## Al3Ga5Se4S4 (P3m1), tellurium atom occupying a sulfur lattice site (Te_S) (site 1 of 4), 1 in 12
r2SCAN+D3(BJ) results
length of lattice vector a: 3.682 Å
unit-cell edge length c: 32.09 Å
mean dopant–neighbour distance over the 3 closest atoms: 2.629 Å
change in average atomic volume: 1.931 %